- (10-16) Li3Mn2N6YZr2 surface (P3m1): r2SCAN (remark: may be polar) surface formation energy 1.29 J m⁻²
- (110)-oriented GaAlN$_2$ surface (No. 26): r2SCAN surface formation energy 2.13 J m⁻²
- Cu$_2$NiO$_3$ (No. 65): r²SCAN+U density 5.12 g/cm³, decomposition energy (negative if stable) 292 meV/atom
- CuHg$_2$Si$_2$F$_{13}$ (No. 2), nonmagnetic calculation: r2SCAN formation energy from the elements -2.51 eV atom⁻¹
- ZnSn$_2$SiO$_5$ (No. 4): r²SCAN+rVV10 density 5.06 g/cm³, decomposition energy (negative if stable) 60 meV/atom, energy of cohesion 5.07 eV atom⁻¹
- TlMg$_2$OsO$_6$ (No. 1): HSE06 max. atomic moment 1.41 μ_B, J$_s$ 0.00 T, energy gain of the FM state over the most stable alternative spin configuration -41.4 meV per magnetic atom
- AgCuAl$_2$S$_4$ (No. 82): r²SCAN, quasi-harmonic to first order c-axis CTE at 300 K (r2SCAN) 0.3 ppm/°C
- Mn$_2$Au$_3$Sb$_3$ (No. 12): r²SCAN+rVV10 cell volume per atom 21.4 Å³ per atom
- wurtzite MnO (No. 186): a test of r²SCAN+U's magnetic order (no splitting calculated) average altermagnetic spin splitting (HSE06) 0.000 eV
- (0001)-oriented BaSb$_2$O$_6$ surface (No. 162): r2SCAN (remark: may be polar) surface formation energy 2.11 J m⁻²
- BiInNbTe$_5$ (No. 186): r²SCAN+rVV10 (remark: the magnetic order is undecided) max. atomic moment 0.92 μ_B, J$_s$ 0.05 T, absolute spin polarisation at the Fermi level 50 %, energy gain of the FM state over the most stable alternative spin configuration 0.0 meV per magnetic atom
- B$_2$O$_3$ (No. 63), nonmagnetic calculation: r²SCAN+rVV10 formation energy from the elements -2.54 eV atom⁻¹ [experiment: B2O3 (phase not stated): formation enthalpy = -1263.6 kJ/mol, or -2.6193 eV/atom (298 K)]
- ScCoPt$_2$ (No. 139): r2SCAN cell volume per atom 15.2 Å³ per atom
- Ti$_2$AsF (No. 166): r²SCAN+U density 3.44 g/cm³
- Mg$_3$Ga$_2$O$_4$ (No. 166), nonmagnetic calculation: r2SCAN cell volume per atom 11.3 Å³ per atom
- Ti$_6$MnSn$_2$ (No. 189): r2SCAN max. atomic moment 1.19 μ_B, J$_s$ 0.00 T, absolute spin polarisation at the Fermi level 0.00 %, energy gain of the FM state over the most stable alternative spin configuration -18 meV per magnetic atom